Simulation summary

rev-vdW-DF2 gives Ti(NH2)(HI)I2 adsorbed on the N/Ti termination of TiN(100) (remark: a bond is so stretched that an adsorbate may be little more than its pieces; some starts fell apart, so it may be short-lived) a minimum bond length from adsorbed-species titanium to surface nitrogen of 1.95 Å, a shortest Ti(adsorbate)–Ti(surface) bond length of 2.91 Å, a minimum bond length from adsorbed-species iodine to surface titanium of 3.02 Å, a minimum bond length from adsorbed-species nitrogen to surface titanium of 2.16 Å, a d_I–H of the adsorbed species of 1.66 Å and a d_Ti–I of the adsorbed species of 2.72 Å.